Computed values

tetragonal ZrNi2Si2 (I4/mmm) was studied in r2SCAN+rVV10, where its formation energy equals -0.86 eV/atom.
monoclinic Ga2Si2O7 (C2/m) was studied in rev-vdW-DF2, where its formation energy equals -2.48 eV/atom.
tetragonal HfTiZn (P4/nmm) was studied in HSE06 (remark: doubtful: it relaxed to a cell whose proportions differ from the given one's by over 8%), where its formation energy equals 0.02 eV/atom.
Within HSE06, CsLiCl2 (P4/nmm) is found to have a formation energy of -2.01 eV/atom.
cubic MgZrRhIn (F-43m) was studied in PBEsol, where its formation energy equals -0.41 eV/atom.
tetragonal Cr6MnCoSn4 (I4mm) was studied in PBEsol (remark: doubtful), where its formation energy equals 0.27 eV/atom.
Within MACE-MPA-0 (machine-learned potential), orthorhombic K2LiBi (Cmcm) is found to have a formation energy of -0.40 eV/atom.
orthorhombic InGa3Al2Sb6 (C222) was studied in vdW-DF3-opt1 (remark: doubtful: it includes the strain energy of another functional's geometry), where its formation energy equals -0.13 eV/atom.